Calculated properties

Within DD-PBE0, F on O's site in amorphous In-Ga oxide (In:Ga = 2:1) (at an O site originally bonded to Ga at 1.84 Å, In at 2.11 Å, In at 2.20 Å) (remark: a learned potential made the glass; not checked against measurements; one site in one model) is found to have a V_O filling energy per ½F2 (charge 0 vacant, +1 occupied, ε_F at the CBM, negative if energy is released) of -4.49 eV and a V_O filling energy per ½F2 (charge +2 vacant, +1 occupied, ε_F at the CBM, negative if energy is released) of -3.70 eV.